r²SCAN ΔSCF on r²SCAN+rVV10 geometries run on α-cristobalite SiO2(101) surface with 4.9 F atoms per nm², Cl atom (bonded to Ta; Cl-Ta 2.32 Å; one of 4 alike) of intact adsorbed TaCl5, at a coverage of 0.61/nm² (remark: not checked against measurements) finished: core-level Cl 2p3/2 binding-energy shift (relative to Cl bonded to Ta in gaseous TaCl5, a mean over 5 such atoms) = -0.90 eV, initial-state part of the Cl 2p3/2 shift (relative to Cl bonded to Ta in gaseous TaCl5, a mean over 5 such atoms) = -0.29 eV, final-state (screening) part of the Cl 2p3/2 shift (relative to Cl bonded to Ta in gaseous TaCl5, a mean over 5 such atoms) = -0.61 eV
ωB97M-V//r²SCAN+rVV10 run on amorphous Ta2O5 with 4.7 OH/nm², reaction O-Hf(NMe2)3* + H2O → O-Hf(NMe2)2(OH)* + HNMe2 (co-reactant's ligand exchange; following O-H* + Hf(NMe2)4 → O-Hf(NMe2)3* + HNMe2; the grafted Hf is bonded to one O and one OH of the surface), surface supercell of 1.27 nm² (remark: r2SCAN+rVV10 missed its lab check on barriers; a barrierless path may exist; a lower path may exist; one patch of a glass that a learned potential made; the starting surface has a lower form) finished: activation barrier (from the adsorbed state) = 0.07 eV, transition-state energy (relative to the separated reactants) = -0.59 eV
r2SCAN run on iridium in Fm-3m, Ar bound to a monovacancy, Ar at a site neighboring 12 Ir (remark: rough, from a coarse k-mesh) finished: relaxation volume = 6.9 Å³
one-shot HSE06 on r²SCAN+rVV10 orbitals and geometries run on freestanding (001)-oriented monoclinic HfO2 (P21/c) thin film with a thickness of 6 cation layers, 2×1 cell, bare, 2 Sm on Hf sites and 1 O vacancy per 53 Å² cell, dopants in the outermost cation layer (remark: the same calculation in r2SCAN+rVV10 missed its lab check; includes a lasting rearrangement of the host; the doped film is only metastable with the dopants in the middle) finished: segregation energy from the film's middle (negative if favorable) = -1.224 eV per Sm